Calculated properties

Within LAK on r²SCAN geometries, a Zn atom (bonded to 4 O; 3.38 Å from the defect) at interstitial H (charge -1; as a hydroxyl; nearest metals Zn at 2.3 Å, Zn at 2.5 Å, Zn at 2.8 Å, Zn at 3.0 Å and Zn at 3.4 Å) in amorphous gallium zinc oxide with an atomic Ga:Zn ratio of 1:5 (remark: such values missed their lab check; a learned potential made the glass; metals trap two of the electrons, and in HSE06 such forms are almost never as stable as charge +1; includes a lasting rearrangement of the glass) is found to have a quadrupole coupling C_Q of ⁶⁷Zn of 46.3 MHz.

Within HSE06 on r²SCAN geometries, a Zn atom (bonded to 4 O; 3.40 Å from the defect) at an O vacancy holding one H (charge -1; as H on metal; the missing O was bonded to 3 In and 1 Ga; nearest metals In at 2.2 Å, In at 2.6 Å, Ga at 2.7 Å, In at 2.8 Å and In at 3.3 Å) in amorphous InGaZnO_x (In/Ga/Zn molar ratio 5/1/6) (remark: such values missed their lab check; a learned potential made the glass; it may ionize in a larger cell; metals trap two of the electrons, and in HSE06 such forms are almost never as stable as charge +1) is found to have a quadrupole coupling C_Q of ⁶⁷Zn of -23.8 MHz.

Within HSE06 on r²SCAN geometries, a Zn atom (bonded to 4 O; 2.36 Å from the defect) at interstitial H (charge +1; as a hydroxyl; nearest metals Zn at 2.4 Å, Zn at 2.4 Å, Zn at 2.4 Å, Ga at 2.6 Å and Zn at 2.8 Å) in amorphous Ga-Zn oxide (Ga:Zn = 1:2) (remark: such values missed their lab check; a learned potential made the glass; includes a lasting rearrangement of the glass) is found to have a quadrupole coupling C_Q of ⁶⁷Zn of 33.0 MHz.

A Zn atom (neighbours O at 1.85, 1.90 and 1.92 Å; nearest metal Zn at 3.07 Å; 2.31 Å from the defect) at an O vacancy (charge +2; the missing O was bonded to 1 Ga and 3 Zn; nearest metals Zn at 2.3 Å, Zn at 2.5 Å, Zn at 2.6 Å, Ga at 2.8 Å and Zn at 3.2 Å) in amorphous In-Ga-Zn oxide (In:Ga:Zn = 1:3:6) was studied in LAK on r²SCAN geometries (remark: such values missed their lab check; a learned potential made the glass; includes a lasting rearrangement of the glass), where its quadrupole coupling C_Q of ⁶⁷Zn equals 56.0 MHz and its field-gradient asymmetry η equals 0.11.

A Zn atom (bonded to 4 O; 3.23 Å from the defect) at an O vacancy holding one H (charge +1; as H on metal; the missing O was bonded to 3 In and 1 Zn; nearest metals In at 2.1 Å, Zn at 2.4 Å, In at 2.6 Å, In at 2.7 Å and In at 3.0 Å) in amorphous indium zinc oxide with an atomic In:Zn ratio of 2:1 was studied in HSE06 on r²SCAN geometries (remark: such values missed their lab check; a learned potential made the glass; includes a lasting rearrangement of the glass), where its quadrupole coupling C_Q of ⁶⁷Zn equals 17.9 MHz.

Within r²SCAN, a Zn atom (bonded to 3 O and 1 H; to 4 O without the defect; 1.73 Å from the defect) at an O vacancy with one H 3.9 Å away (charge -1; as H on metal; the missing O was bonded to 1 In and 3 Zn; the metals nearest to the vacant site are In at 1.7 Å, Zn at 1.8 Å, In at 2.4 Å, In at 2.5 Å and Zn at 3.2 Å) in amorphous indium zinc oxide with an atomic In:Zn ratio of 1:2 (remark: such values missed their lab check; a learned potential made the glass; it may ionize in a larger cell; metals trap two of the electrons, and in HSE06 such forms are almost never as stable as charge +1; includes a lasting rearrangement of the glass) is found to have a quadrupole coupling C_Q of ⁶⁷Zn of 19.2 MHz and a field-gradient asymmetry η of 0.54.

A Zn atom (bonded to 4 O; 3.85 Å from the defect) at an O vacancy holding two H (charge +2; as one H on metal and a hydroxyl; the missing O was bonded to 2 In, 1 Ga and 1 Zn; nearest metals Zn at 2.0 Å, In at 2.2 Å, In at 2.3 Å, Ga at 2.5 Å and In at 3.4 Å) in amorphous In-Ga-Zn oxide (In:Ga:Zn = 1:2:1) was studied in HSE06 on r²SCAN geometries (remark: such values missed their lab check; a learned potential made the glass), where its quadrupole coupling C_Q of ⁶⁷Zn equals 15.0 MHz.

A Zn atom (bonded to 4 O and 1 H; to 4 O without the defect; 1.89 Å from the defect) at an O vacancy with one H 3.5 Å away (charge -1; as H on metal; the missing O was bonded to 1 In and 3 Zn; the metals nearest to the vacant site are In at 1.6 Å, Zn at 1.9 Å, Zn at 2.6 Å, Zn at 2.6 Å and Zn at 3.0 Å) in amorphous indium zinc oxide with an atomic In:Zn ratio of 1:5 was studied in LAK on r²SCAN geometries (remark: such values missed their lab check; a learned potential made the glass; metals trap two of the electrons, and in HSE06 such forms are almost never as stable as charge +1; includes a lasting rearrangement of the glass), where its quadrupole coupling C_Q of ⁶⁷Zn equals 14.5 MHz.

A Zn atom (bonded to 4 O; 3.35 Å from the defect) at an O vacancy holding one H (charge -1; as H on metal; the missing O was bonded to 1 In, 1 Ga and 2 Zn; nearest metals Zn at 1.3 Å, Ga at 1.9 Å, Zn at 1.9 Å, In at 2.6 Å and Ga at 3.2 Å) in amorphous InGaZnO4 (cooled at 3 K/ps) was studied in r²SCAN (remark: such values missed their lab check; a learned potential made the glass; it may ionize in a larger cell; metals trap two of the electrons, and in HSE06 such forms are almost never as stable as charge +1), where its quadrupole coupling C_Q of ⁶⁷Zn equals 25.2 MHz and its field-gradient asymmetry η equals 0.44.

Within r²SCAN, a Zn atom (neighbours O at 1.90, 1.94 and 1.99 Å; H at 1.73 Å; nearest metal Ga at 2.63 Å; 1.73 Å from the defect) at an O vacancy with one H 2.8 Å away (charge -1; as H on metal; the missing O was bonded to 2 Ga and 1 Zn; the metals nearest to the vacant site are Ga at 1.5 Å, Ga at 1.5 Å, Zn at 2.6 Å, Ga at 3.5 Å and Zn at 3.5 Å) in amorphous Ga-Zn oxide (Ga:Zn = 2:1) (remark: such values missed their lab check; a learned potential made the glass; metals trap two of the electrons) is found to have a quadrupole coupling C_Q of ⁶⁷Zn of -19.6 MHz and a field-gradient asymmetry η of 0.74.

Within HSE06 on r²SCAN geometries, a Zn atom (neighbours O at 1.96 and 1.97 Å; H at 1.64 Å; nearest metal Zn at 2.73 Å; 1.47 Å from the defect) at an O vacancy with one H 2.3 Å away (charge -1; as H on metal; the missing O was bonded to 1 In and 2 Zn; the metals nearest to the vacant site are Zn at 1.5 Å, Zn at 1.6 Å, In at 1.8 Å, In at 3.0 Å and In at 3.7 Å) in amorphous indium zinc oxide with an atomic In:Zn ratio of 5:1 (remark: such values missed their lab check; a learned potential made the glass; it may ionize in a larger cell; metals trap two of the electrons, and in HSE06 such forms are almost never as stable as charge +1) is found to have a quadrupole coupling C_Q of ⁶⁷Zn of 8.5 MHz and a field-gradient asymmetry η of 0.83.

Within r²SCAN, a Zn atom (bonded to 4 O at 1.91 to 2.01 Å) in amorphous gallium zinc oxide with an atomic Ga:Zn ratio of 1:1 (quenched structure 6, no defects) (remark: such values missed their lab check; a learned potential made the glass) is found to have a quadrupole coupling C_Q of ⁶⁷Zn of 18.7 MHz and a field-gradient asymmetry η of 0.26.

A Zn atom (bonded to 4 O; 3.82 Å from the defect) at an O vacancy with one H 2.3 Å away (charge -1; as H on metal; the missing O was bonded to 1 In and 3 Zn; the metals nearest to the vacant site are In at 1.9 Å, Zn at 2.0 Å, Zn at 2.2 Å, Zn at 2.2 Å and In at 3.0 Å) in amorphous indium zinc oxide with an atomic In:Zn ratio of 1:1 was studied in LAK on r²SCAN geometries (remark: such values missed their lab check; a learned potential made the glass; it may ionize in a larger cell; metals trap two of the electrons, and in HSE06 such forms are almost never as stable as charge +1), where its quadrupole coupling C_Q of ⁶⁷Zn equals -31.4 MHz.

Within r²SCAN, a Zn atom (bonded to 3 O and 1 H; to 4 O without the defect; 1.67 Å from the defect) at an O vacancy holding one H (charge +1; as H on metal; the missing O was bonded to 1 Ga and 3 Zn; nearest metals Zn at 2.0 Å, Zn at 2.2 Å, Ga at 2.3 Å, Zn at 2.7 Å and Zn at 3.3 Å) in amorphous InGaZnO_x (In/Ga/Zn molar ratio 2/1/2) (remark: such values missed their lab check; a learned potential made the glass) is found to have a quadrupole coupling C_Q of ⁶⁷Zn of -16.1 MHz and a field-gradient asymmetry η of 0.88.

A Zn atom (bonded to 4 O; 2.86 Å from the defect) at an O vacancy with one H 4.2 Å away (charge -1; as H on metal; the missing O was bonded to 4 Zn; the metals nearest to the vacant site are Zn at 1.5 Å, Zn at 1.7 Å, In at 2.1 Å, Zn at 2.7 Å and Zn at 3.3 Å) in amorphous InGaZnO_x (In/Ga/Zn molar ratio 1/1/4) was studied in HSE06 on r²SCAN geometries (remark: such values missed their lab check; a learned potential made the glass; it may ionize in a larger cell; metals trap two of the electrons, and in HSE06 such forms are almost never as stable as charge +1; the sign means little, as η is near 1), where its quadrupole coupling C_Q of ⁶⁷Zn equals 24.4 MHz.

Within LAK on r²SCAN geometries, a Zn atom (bonded to 4 O; 1.95 Å from the defect) at an O vacancy (charge +2; the missing O was bonded to 1 In and 4 Zn; nearest metals Zn at 2.0 Å, Zn at 2.1 Å, Zn at 2.3 Å, In at 2.4 Å and Zn at 3.0 Å) in amorphous indium zinc oxide with an atomic In:Zn ratio of 1:3 (remark: such values missed their lab check; a learned potential made the glass; includes a lasting rearrangement of the glass) is found to have a quadrupole coupling C_Q of ⁶⁷Zn of -21.0 MHz.